Relaxed structures from a DFT study of AlMe2(OiPr) adsorbed on amorphous Al2O3 with 7.2 F per nm²

They can include metastable forms and reference structures, such as a clean host or a free molecule. Learned potentials proposed many of the starting structures, and made any amorphous part.

A slab (Al37C5F8H19O54), relaxed in r2SCAN+rVV10 with the first 52 atoms held:
123
Lattice="10.3634 0 0 -0.0736 10.699 0 0 0 35" pbc="T T F"
H 0.559 4.656 5
H 9.607 0.713 5.199
H 5.632 10.403 5.731
O 0.467 5.129 5.829
O 9.748 10.666 5.761
H 9.216 6.821 6.071
O 5.081 10.394 6.52
H 5.85 3.325 6.611
H 1.074 0.032 6.696
O 8.667 6.339 6.703
O 9.895 2.857 6.856
O 7.309 9.059 6.923
O 7.394 1.112 7.008
O 5.21 2.731 7.013
O 2.407 3.369 7.13
Al 9.449 4.684 7.081
Al 1.776 5.05 7.104
O 2.843 6.349 7.106
Al 8.641 10.293 7.097
O 1.708 0.529 7.281
Al 1.059 2.227 7.485
Al 5.694 1.061 7.626
O 7.882 4.029 7.639
O 9.609 8.793 7.656
Al 8.473 2.212 7.85
Al 5.698 9.097 7.78
Al 8.071 7.673 7.858
O 3.776 9.044 8.201
Al 3.864 3.176 8.336
O 0.419 4.942 8.326
O 9.387 0.712 8.424
Al 3.141 7.388 8.432
O 4.031 1.361 8.509
O 6.329 7.542 8.528
Al 2.936 10.63 8.5
O 5.972 10.427 8.972
Al 6.879 4.149 9.114
O 0.801 2.328 9.245
O 5.134 4.168 9.174
Al 10.305 8.272 9.16
O 1.593 7.613 9.329
O 9.011 7.104 9.36
O 7.605 2.534 9.503
O 2.728 4.054 9.619
Al 0.226 0.58 9.739
O 4.096 6.629 9.674
Al 0.954 4.024 9.782
O 1.936 10.629 9.955
O 7.274 5.504 10.122
Al 5.875 6.843 10.183
O 9.971 9.604 10.252
Al 4.009 4.947 10.604
Al 8.882 5.936 10.679
Al 5.901 10.088 10.687
O 10.061 4.588 10.87
Al 8.129 1.851 11.042
Al 1.99 7.25 11.047
O 9.804 1.263 11.241
O 6.346 8.364 11.217
O 7.016 0.565 11.482
O 2.478 5.633 11.523
O 5.216 5.71 11.651
O 0.323 7.463 11.666
Al 2.598 10.433 11.693
O 4.464 10.551 11.661
Al 10.083 9.142 11.909
O 2.769 8.543 11.989
O 8.034 3.246 12.107
O 2.295 1.438 12.341
O 5.223 2.476 12.333
O 8.639 5.965 12.446
O 0.889 10.2 12.606
Al 9.506 4.335 12.69
Al 0.447 1.217 12.762
Al 5.727 0.696 12.933
F 0.358 3.007 12.947
Al 7.062 8.404 12.951
O 8.846 8.56 12.99
Al 3.612 2.33 13.078
Al 6.643 3.172 13.212
Al 2.254 5.229 13.264
Al 9.931 6.945 13.344
Al 5.148 5.929 13.394
O 0.544 5.434 13.467
O 3.21 3.882 13.583
O 6.612 9.95 13.647
Al 2.753 8.13 13.73
O 3.469 6.516 13.846
O 6.489 7.025 13.884
O 6.141 4.613 14.041
F 4.271 1.012 14.067
O 9.494 1.18 14.113
O 6.844 1.674 14.103
F 1.054 7.873 14.162
O 8.719 4.122 14.366
Al 7.901 0.324 14.491
Al 7.582 5.581 14.666
F 3.44 9.284 14.665
F 8.988 6.722 14.864
Al 9.5 2.718 15.102
F 0.673 2.926 15.673
H 5.207 7.235 15.998
F 8.063 10.41 16.008
H 5.039 3.078 16.164
O 7.274 5.326 16.445
H 7.519 8.102 16.449
F 8.41 2.611 16.463
H 4.667 5.693 16.727
C 5.223 6.617 16.897
C 5.483 2.866 17.141
H 5.549 1.777 17.23
C 6.647 6.333 17.333
Al 7.226 3.696 17.378
C 7.505 7.572 17.402
H 4.713 7.18 17.681
H 8.529 7.329 17.682
H 4.761 3.195 17.895
H 7.094 8.26 18.142
H 6.627 5.861 18.322
H 9.013 4.575 19.011
C 8.149 3.907 19.081
H 8.531 2.937 19.415
H 7.516 4.284 19.888

A slab (Al37C5F8H19O54), relaxed in r2SCAN+rVV10 with the first 52 atoms held:
123
Lattice="10.3634 0 0 -0.0736 10.699 0 0 0 35" pbc="T T F"
H 0.559 4.656 5
H 9.607 0.713 5.199
H 5.632 10.403 5.731
O 0.467 5.129 5.829
O 9.748 10.666 5.761
H 9.216 6.821 6.071
O 5.081 10.394 6.52
H 5.85 3.325 6.611
H 1.074 0.032 6.696
O 8.667 6.339 6.703
O 9.895 2.857 6.856
O 7.309 9.059 6.923
O 7.394 1.112 7.008
O 5.21 2.731 7.013
O 2.407 3.369 7.13
Al 9.449 4.684 7.081
Al 1.776 5.05 7.104
O 2.843 6.349 7.106
Al 8.641 10.293 7.097
O 1.708 0.529 7.281
Al 1.059 2.227 7.485
Al 5.694 1.061 7.626
O 7.882 4.029 7.639
O 9.609 8.793 7.656
Al 8.473 2.212 7.85
Al 5.698 9.097 7.78
Al 8.071 7.673 7.858
O 3.776 9.044 8.201
Al 3.864 3.176 8.336
O 0.419 4.942 8.326
O 9.387 0.712 8.424
Al 3.141 7.388 8.432
O 4.031 1.361 8.509
O 6.329 7.542 8.528
Al 2.936 10.63 8.5
O 5.972 10.427 8.972
Al 6.879 4.149 9.114
O 0.801 2.328 9.245
O 5.134 4.168 9.174
Al 10.305 8.272 9.16
O 1.593 7.613 9.329
O 9.011 7.104 9.36
O 7.605 2.534 9.503
O 2.728 4.054 9.619
Al 0.226 0.58 9.739
O 4.096 6.629 9.674
Al 0.954 4.024 9.782
O 1.936 10.629 9.955
O 7.274 5.504 10.122
Al 5.875 6.843 10.183
O 9.971 9.604 10.252
Al 4.009 4.947 10.604
Al 8.882 5.931 10.702
Al 5.907 10.095 10.678
O 10.075 4.594 10.898
Al 8.148 1.853 11.044
Al 1.995 7.269 11.038
O 6.34 8.371 11.194
O 9.815 1.244 11.262
O 7.037 0.56 11.467
O 2.47 5.656 11.5
O 5.215 5.718 11.642
O 0.322 7.46 11.668
Al 2.617 10.441 11.681
O 4.477 10.569 11.652
Al 10.085 9.155 11.908
O 2.802 8.541 11.971
O 8.075 3.241 12.128
O 2.325 1.447 12.339
O 5.271 2.484 12.308
O 8.622 5.942 12.501
O 0.95 10.173 12.568
Al 9.556 4.27 12.746
Al 0.472 1.178 12.797
Al 5.747 0.714 12.909
Al 7.04 8.429 12.913
O 8.826 8.555 12.944
Al 3.647 2.362 13.034
F 0.363 2.947 12.978
Al 6.679 3.176 13.221
Al 2.269 5.27 13.232
Al 9.96 6.958 13.339
O 3.346 3.981 13.437
Al 5.087 5.898 13.383
O 0.563 5.428 13.481
O 6.59 9.954 13.624
Al 2.743 8.173 13.719
O 6.436 7.048 13.828
O 3.448 6.556 13.857
O 6.16 4.635 14.024
F 4.312 1.071 14.062
O 6.886 1.671 14.07
F 1.043 7.89 14.15
O 9.625 0.811 14.173
Al 7.904 0.309 14.45
O 8.736 4.22 14.372
Al 7.604 5.7 14.382
F 3.362 9.378 14.637
F 8.969 6.823 14.838
H 2.299 1.763 15.178
H 1.429 3.314 15.167
C 1.493 2.341 15.651
Al 10.274 1.191 15.887
F 7.879 10.476 16.024
Al 9.028 4.106 16.081
F 7.62 5.213 16.246
O 8.954 2.389 16.571
H 1.86 2.53 16.667
H 1.256 9.989 16.729
H 6.393 1.655 16.801
F 10.291 4.867 16.817
H 9.938 9.575 17.079
C 0.291 10.396 17.055
H 6.529 3.293 17.478
C 6.766 2.237 17.642
C 8.252 2.029 17.829
H 8.462 0.971 17.974
H 0.522 0.027 18.088
H 6.24 1.917 18.542
H 8.632 3.915 18.835
H 9.916 2.711 19.03
C 8.836 2.846 18.961
H 8.384 2.538 19.905

A slab (Al37C5F8H19O54), relaxed in r2SCAN+rVV10 with the first 52 atoms held:
123
Lattice="10.3634 0 0 -0.0736 10.699 0 0 0 35" pbc="T T F"
H 0.559 4.656 5
H 9.607 0.713 5.199
H 5.632 10.403 5.731
O 0.467 5.129 5.829
O 9.748 10.666 5.761
H 9.216 6.821 6.071
O 5.081 10.394 6.52
H 5.85 3.325 6.611
H 1.074 0.032 6.696
O 8.667 6.339 6.703
O 9.895 2.857 6.856
O 7.309 9.059 6.923
O 7.394 1.112 7.008
O 5.21 2.731 7.013
O 2.407 3.369 7.13
Al 9.449 4.684 7.081
Al 1.776 5.05 7.104
O 2.843 6.349 7.106
Al 8.641 10.293 7.097
O 1.708 0.529 7.281
Al 1.059 2.227 7.485
Al 5.694 1.061 7.626
O 7.882 4.029 7.639
O 9.609 8.793 7.656
Al 8.473 2.212 7.85
Al 5.698 9.097 7.78
Al 8.071 7.673 7.858
O 3.776 9.044 8.201
Al 3.864 3.176 8.336
O 0.419 4.942 8.326
O 9.387 0.712 8.424
Al 3.141 7.388 8.432
O 4.031 1.361 8.509
O 6.329 7.542 8.528
Al 2.936 10.63 8.5
O 5.972 10.427 8.972
Al 6.879 4.149 9.114
O 0.801 2.328 9.245
O 5.134 4.168 9.174
Al 10.305 8.272 9.16
O 1.593 7.613 9.329
O 9.011 7.104 9.36
O 7.605 2.534 9.503
O 2.728 4.054 9.619
Al 0.226 0.58 9.739
O 4.096 6.629 9.674
Al 0.954 4.024 9.782
O 1.936 10.629 9.955
O 7.274 5.504 10.122
Al 5.875 6.843 10.183
O 9.971 9.604 10.252
Al 4.009 4.947 10.604
Al 8.882 5.937 10.68
Al 5.901 10.088 10.687
O 10.061 4.588 10.871
Al 8.129 1.851 11.042
Al 1.99 7.25 11.047
O 9.804 1.263 11.241
O 6.346 8.363 11.218
O 7.017 0.565 11.482
O 2.478 5.633 11.523
O 5.216 5.71 11.652
O 0.323 7.463 11.666
Al 2.598 10.432 11.693
O 4.465 10.551 11.662
Al 10.082 9.142 11.909
O 2.77 8.542 11.989
O 8.034 3.246 12.106
O 2.296 1.437 12.343
O 5.223 2.475 12.336
O 8.639 5.965 12.447
O 0.89 10.199 12.606
Al 9.506 4.335 12.689
Al 0.448 1.217 12.762
Al 5.728 0.695 12.934
F 0.359 3.007 12.948
Al 7.061 8.403 12.952
O 8.846 8.56 12.991
Al 3.613 2.329 13.082
Al 6.645 3.172 13.212
Al 2.253 5.229 13.264
Al 9.931 6.945 13.344
Al 5.148 5.928 13.395
O 0.543 5.434 13.467
O 3.209 3.881 13.585
O 6.612 9.948 13.648
Al 2.753 8.129 13.73
O 3.469 6.516 13.847
O 6.489 7.024 13.888
O 6.141 4.613 14.042
F 4.274 1.012 14.07
O 9.496 1.178 14.113
O 6.848 1.673 14.102
F 1.054 7.872 14.162
O 8.717 4.12 14.365
Al 7.903 0.321 14.489
Al 7.582 5.58 14.668
F 3.436 9.285 14.667
F 8.987 6.721 14.865
Al 9.498 2.716 15.102
F 0.67 2.926 15.676
H 5.195 7.214 16.02
F 8.065 10.412 16.008
H 5.002 3.142 16.081
O 7.277 5.316 16.448
H 7.504 8.103 16.449
F 8.403 2.605 16.459
H 4.675 5.67 16.757
C 5.226 6.598 16.92
C 5.44 2.863 17.043
H 5.493 1.77 17.065
C 6.656 6.324 17.34
Al 7.185 3.67 17.351
C 7.51 7.566 17.397
H 4.719 7.159 17.708
H 8.54 7.325 17.658
H 4.719 3.153 17.814
H 7.111 8.247 18.15
H 6.652 5.855 18.331
C 8.04 3.831 19.094
H 8.909 4.496 19.08
H 8.404 2.85 19.415
H 7.376 4.187 19.886

A slab (Al37C5F8H19O54), relaxed in r2SCAN+rVV10 with the first 52 atoms held:
123
Lattice="10.3634 0 0 -0.0736 10.699 0 0 0 35" pbc="T T F"
H 0.559 4.656 5
H 9.607 0.713 5.199
H 5.632 10.403 5.731
O 0.467 5.129 5.829
O 9.748 10.666 5.761
H 9.216 6.821 6.071
O 5.081 10.394 6.52
H 5.85 3.325 6.611
H 1.074 0.032 6.696
O 8.667 6.339 6.703
O 9.895 2.857 6.856
O 7.309 9.059 6.923
O 7.394 1.112 7.008
O 5.21 2.731 7.013
O 2.407 3.369 7.13
Al 9.449 4.684 7.081
Al 1.776 5.05 7.104
O 2.843 6.349 7.106
Al 8.641 10.293 7.097
O 1.708 0.529 7.281
Al 1.059 2.227 7.485
Al 5.694 1.061 7.626
O 7.882 4.029 7.639
O 9.609 8.793 7.656
Al 8.473 2.212 7.85
Al 5.698 9.097 7.78
Al 8.071 7.673 7.858
O 3.776 9.044 8.201
Al 3.864 3.176 8.336
O 0.419 4.942 8.326
O 9.387 0.712 8.424
Al 3.141 7.388 8.432
O 4.031 1.361 8.509
O 6.329 7.542 8.528
Al 2.936 10.63 8.5
O 5.972 10.427 8.972
Al 6.879 4.149 9.114
O 0.801 2.328 9.245
O 5.134 4.168 9.174
Al 10.305 8.272 9.16
O 1.593 7.613 9.329
O 9.011 7.104 9.36
O 7.605 2.534 9.503
O 2.728 4.054 9.619
Al 0.226 0.58 9.739
O 4.096 6.629 9.674
Al 0.954 4.024 9.782
O 1.936 10.629 9.955
O 7.274 5.504 10.122
Al 5.875 6.843 10.183
O 9.971 9.604 10.252
Al 4.009 4.947 10.604
Al 8.882 5.937 10.68
Al 5.901 10.089 10.687
O 10.06 4.587 10.87
Al 8.129 1.851 11.043
Al 1.989 7.25 11.047
O 9.804 1.264 11.24
O 6.345 8.363 11.217
O 7.017 0.564 11.484
O 2.477 5.633 11.521
O 5.216 5.708 11.652
O 0.322 7.463 11.665
Al 2.598 10.432 11.693
O 4.465 10.551 11.663
Al 10.082 9.142 11.909
O 2.77 8.542 11.988
O 8.034 3.244 12.11
O 2.296 1.437 12.34
O 5.227 2.474 12.337
O 8.638 5.964 12.447
O 0.89 10.199 12.605
Al 9.506 4.335 12.689
Al 0.449 1.216 12.761
Al 5.728 0.694 12.936
F 0.358 3.007 12.947
Al 7.061 8.402 12.952
O 8.846 8.56 12.989
Al 3.614 2.33 13.077
Al 6.646 3.17 13.218
Al 2.253 5.229 13.262
Al 9.931 6.946 13.344
Al 5.147 5.924 13.396
O 0.543 5.434 13.466
O 3.211 3.883 13.579
O 6.611 9.948 13.649
Al 2.754 8.129 13.729
O 3.468 6.516 13.844
O 6.489 7.022 13.885
O 6.14 4.61 14.048
F 4.271 1.015 14.071
O 9.496 1.177 14.111
O 6.846 1.671 14.11
F 1.055 7.873 14.161
O 8.721 4.121 14.367
Al 7.904 0.319 14.492
Al 7.584 5.581 14.666
F 3.439 9.285 14.664
F 8.987 6.725 14.864
Al 9.509 2.715 15.095
F 0.684 2.926 15.662
H 5.181 7.203 15.99
F 8.075 10.397 16.004
H 5.17 2.907 16.417
O 7.288 5.327 16.445
F 8.427 2.601 16.461
H 7.484 8.1 16.489
H 4.676 5.623 16.661
C 5.195 6.559 16.87
C 6.617 6.306 17.329
C 5.61 2.906 17.419
Al 7.363 3.744 17.448
C 7.449 7.56 17.436
H 5.666 1.86 17.736
H 4.649 7.082 17.657
H 8.468 7.328 17.746
H 4.889 3.394 18.082
H 7.005 8.233 18.172
H 6.584 5.823 18.314
H 9.383 4.622 18.765
C 8.487 4.044 19.011
H 8.834 3.086 19.411
H 7.989 4.561 19.835
